DFT results

1. ZnInGaO4 (space group R3m), Y on Zn's site, ordered model, charge +1, no free-carrier scattering, 1e20 defects/cm³: PBEsol (partly with r2SCAN force constants) + T-matrix and Boltzmann transport (remark: the same calculation in r2SCAN missed its lab check on dopants that give free carriers; the defect's scattering is probably a little low; the real, disordered material conducts heat much less well) lattice thermal conductivity at 300 K (perpendicular to c) 21.1 W/(m K), lattice thermal conductivity at 300 K (along c) 16.1 W/(m K)
2. a free-standing (011) film of 3 cation layers cut from non-polar orthorhombic (Pbcn) HfO2, indexed on a 4.9 × 5.7 × 5.2 Å cell, bare: r2SCAN+rVV10 (remark: not checked against measurements; the film left that phase as it relaxed, and what it became depends on the search) effective coordination number in cation layer 1 (counted from the surface, mean of both faces) 4.6, effective coordination number in cation layer 2 (counted from the surface, mean of both faces) 5.4
3. gas-phase reaction Hf(NEtMe)4 + H2O → Hf(NEtMe)3(OH) + HNEtMe: r2SCAN-D4//PBE0-D3(BJ) (remark: not checked against measurements) reaction enthalpy at 298 K -69.2 kJ/mol
4. amorphous phase of In-Ga-Zn-O with 1:3:2 cation stoichiometry, O atom (bonded to 2 Ga and 2 Zn; to 2 Ga and 1 Zn without the defect; 3.04 Å from the defect) at an O vacancy (charge 0; the missing O was bonded to 1 In and 2 Ga; nearest metals Ga at 1.5 Å, Ga at 1.6 Å, In at 2.7 Å, Zn at 3.3 Å and In at 3.5 Å): DFT (r2SCAN) (remark: not checked against measurements; a learned potential made the glass; with the core hole its sign may differ) initial-state O 1s binding-energy shift (relative to its element's mean in the defect-free film) -0.14 eV, initial-state O 1s binding-energy shift (relative to the same atom without the defect) -0.25 eV
5. the reaction MoI2* + H* → MoI* + HI* on Si-terminated Mo3Si(110): r2SCAN+rVV10//rev-vdW-DF2 (remark: the same calculation in rev-vdW-DF2 missed its lab check; probably too high; only an estimate, as no saddle converged) activation barrier from the separately adsorbed reactants 1.85 eV
6. AlN(0001) surface terminated by NH$_{2}$ on three quarters of the top Al and by NH$_{3}$ on the remaining quarter, reaction N-H* + MoF6 → N-MoF5* + HF, surface cell area 1.00 nm², p = 10 Pa: transition-state theory on r2SCAN+rVV10 (remark: this method missed its lab check on sticking probabilities; a lower path may exist; a proton moves first, over the path's highest saddle; other bonds change too; the polar slab has an unscreened field) log10 of the reverse rate constant in s⁻¹ (250 °C) 5.3, log10 of the reaction probability per collision (250 °C) -4.5
7. amorphous phase of In-Ga-Zn-O with 2:1:1 cation stoichiometry, In atom (bonded to 4 O; to 5 O without the defect; 2.22 Å from the defect) at an O vacancy (charge 0; the missing O was bonded to 3 In and 1 Zn; nearest metals Zn at 1.7 Å, In at 1.8 Å, In at 2.2 Å, In at 2.6 Å and Zn at 3.5 Å): DFT (r2SCAN) (remark: not checked against measurements; a learned potential made the glass; with the core hole its sign may differ) initial-state In 1s binding-energy shift (relative to its element's mean in the defect-free film) 0.42 eV, initial-state In 1s binding-energy shift (relative to the same atom without the defect) 0.33 eV
8. gaseous Pt(CO)2(PF3), name: dicarbonyl(trifluorophosphine)platinum: binary-encounter-Bethe (BEB) theory on Hartree-Fock orbitals with an ωB97M-V threshold (remark: not checked against measurements; Hartree-Fock's electronic state may differ from DFT's) electron-impact ionization rate coefficient (Maxwellian electrons, kT = 2 eV) 2.7e-16 m³/s, electron-impact ionization rate coefficient (Maxwellian electrons, kT = 3 eV) 2.2e-15 m³/s, electron-impact ionization rate coefficient (Maxwellian electrons, kT = 5 eV) 1.4e-14 m³/s, electron-impact ionization rate coefficient (Maxwellian electrons, kT = 10 eV) 8.3e-14 m³/s